Computed values

| formula | system | method | remark | result |
|---|---|---|---|---|
| non-crystalline InGaZnO<sub>4</sub> | O atom (bonded to 2 In and 1 Ga; 3.20 Å from the defect) at interstitial H (charge -1; as H on metal; nearest metals Ga at 1.8 Å, In at 1.9 Å, Ga at 2.7 Å, Zn at 3.0 Å and In at 3.1 Å) | HSE06 on r2SCAN geometries | such values missed their lab check; a learned potential made the glass; usually not the lowest form at this charge | ¹⁷O quadrupolar coupling constant C_Q 6.50 MHz |
| amorphous indium gallium zinc oxide with an atomic ratio of In:Ga:Zn = 1:1:4 | O atom (bonded to 1 In and 3 Zn at 1.96 to 2.28 Å), quenched structure 2, no defects | DFT (r2SCAN) | such values missed their lab check; a learned potential made the glass | ¹⁷O quadrupolar coupling constant C_Q 4.12 MHz; asymmetry η<sub>Q</sub> of the quadrupole coupling tensor 0.25 |
| amorphous indium gallium zinc oxide with an atomic ratio of In:Ga:Zn = 2:3:1 | O atom (bonded to 3 In at 2.01 to 2.09 Å), quenched structure 1, no defects | DFT (r2SCAN) | such values missed their lab check; a learned potential made the glass | ¹⁷O quadrupolar coupling constant C_Q 5.57 MHz; asymmetry η<sub>Q</sub> of the quadrupole coupling tensor 0.08 |
| amorphous In-Zn-O with In:Zn = 5:1 | O atom (bonded to 3 In at 2.04 to 2.10 Å), quenched structure 2, no defects | r2SCAN with semicore states | such values missed their lab check; a learned potential made the glass; the sign means little, as η is near 1 | ¹⁷O quadrupolar coupling constant C_Q 4.72 MHz |
| amorphous In-Zn-O with In:Zn = 1:1 | O atom (bonded to 2 In and 2 Zn at 1.92 to 2.36 Å), quenched structure 1, no defects | r2SCAN with semicore states | such values missed their lab check; a learned potential made the glass | ¹⁷O quadrupolar coupling constant C_Q 2.72 MHz |
| amorphous indium gallium zinc oxide with an atomic ratio of In:Ga:Zn = 4:2:3 | O atom (bonded to 3 Ga at 1.84 to 1.94 Å), quenched structure 4, no defects | DFT (r2SCAN) | such values missed their lab check; a learned potential made the glass | ¹⁷O quadrupolar coupling constant C_Q 4.43 MHz; asymmetry η<sub>Q</sub> of the quadrupole coupling tensor 0.26 |
| amorphous In-Ga-Zn oxide (In:Ga:Zn = 1:1:2) | O atom (bonded to 1 In and 2 Ga; 3.69 Å from the defect) at interstitial H (charge -1; as a hydroxyl; nearest metals Ga at 2.4 Å, In at 2.6 Å, Zn at 2.9 Å, Ga at 3.1 Å and Ga at 3.3 Å) | DFT (r2SCAN) | such values missed their lab check; a learned potential made the glass; metals trap two of the electrons, and in HSE06 such forms are almost never as stable as charge +1; includes a lasting rearrangement of the glass | ¹⁷O quadrupolar coupling constant C_Q 5.98 MHz; asymmetry η<sub>Q</sub> of the quadrupole coupling tensor 0.41 |
| amorphous In-Ga-Zn oxide (In:Ga:Zn = 3:1:2) | O atom (bonded to 2 In and 2 Zn at 1.98 to 2.21 Å) (the higher in coupling of 2 such), defect-free, quenched sample 2 | HSE06 on r2SCAN geometries | such values missed their lab check; a learned potential made the glass; the sign means little, as η is near 1 | ¹⁷O quadrupolar coupling constant C_Q 2.14 MHz |